First-principles data

beta-trisilicon tetranitride, C–B complex (C_N–B_Si), charge +1, spin 1/2, on the N site with 3 Si at a mean 1.73 Å, about C1 symmetry, nucleus: Si with 4 N at 1.71 to 1.91 Å, 2.81 Å from the atom with the most spin | HSE06 (remark: the isotropic part lacks core polarization) | isotropic part of the ²⁹Si hyperfine tensor: -55.6 MHz | anisotropic ²⁹Si hyperfine constant b (A∥ = a + 2b): -3.81 MHz
diamond cubic elemental silicon (Fd-3m), In–In complex (In_Si–In_Si), charge -1, spin 1/2, about D3d symmetry, nucleus: Si with 3 Si at 2.33 to 2.34 Å and 1 In at 2.51 Å, 2.51 Å from the atom with the most spin, mean of 6 alike | r²SCAN on HSE06 geometries (remark: the isotropic part lacks core polarization) | isotropic part of the ²⁹Si hyperfine tensor: -7.20 MHz | anisotropic ²⁹Si hyperfine constant b (A∥ = a + 2b): -3.01 MHz
4H-carborundum, vacancy–vacancy complex (V_Si–V_C), 4H polytype, charge -1, spin 1/2, on the quasi-cubic site of C and the quasi-cubic site of Si, about Cs symmetry, nucleus: Si with 4 C at 1.84 to 1.90 Å, 1.84 Å from the atom with the most spin | PBEsol on HSE06 geometries (remark: a mean over unlike nuclei or directions; the isotropic part lacks core polarization) | isotropic part of the ²⁹Si hyperfine tensor: 18.8 MHz | anisotropic ²⁹Si hyperfine constant b (A∥ = a + 2b): 0.50 MHz
α-quartz SiO2 (P3221), Al on Si's site next to N on O's site, charge +1, spin 1/2, about C1 symmetry, nucleus: Si with 4 O at 1.58 to 1.73 Å, 2.84 Å from the atom with the most spin | PBEsol on HSE06 geometries (remark: the isotropic part lacks core polarization) | isotropic part of the ²⁹Si hyperfine tensor: 7.93 MHz | anisotropic ²⁹Si hyperfine constant b (A∥ = a + 2b): -0.50 MHz